Computed values

1. Q³ α-cristobalite SiO$_2$(101) surface (4.9 SiOH nm⁻²), band of the bend of OH bonded to B (mixed with the symmetric B-O stretch of OH bonded to B; the 3rd highest in wavenumber of 3 such; one mode per cell) at the reacting site before the step B-O-H* + Hf(NMe2)4 → B-O-Hf(NMe2)3* + HNMe2 (earlier: BCl3 binds at O-H and loses Cl as HCl, then H2O replaces the grafted group's Cl with OH, releasing HCl (twice)), supercell cross-section 1.6 nm²: r²SCAN+rVV10 (remark: not checked against measurements) surface-normal component of the infrared intensity per cell 25 km/mol